First-principles data

Within DFT (PBEsol), Al3Cu (P-3m1) is found to have a volume per atom of 14.8 Å³ per atom. Within PET-OMAD-S+D3(BJ) (machine-learned potential), AlIn2As2Sb (Imm2) is found to have a B0 of 57 GPa. Within DFT (PBEsol), the V_{In}⁰ defect (site 1 of 4) in AlIn2P2Sb (P3m1) (36-atom supercell) (remark: doubtful: the moment doesn't fit the electron count, so bands are partly filled on this k-mesh) is found to have a calculated energy separation between the highest filled and lowest empty states of 0.000 eV. The H_{i}⁰ defect in ordered Mg0.5Zn0.5O (R-3m) (28-site supercell, all Δμ = 0 relative to the elemental phases) was studied in DFT-LDA (remark: doubtful: it includes the strain energy of another functional's geometry), where its formation enthalpy equals 2.41 eV.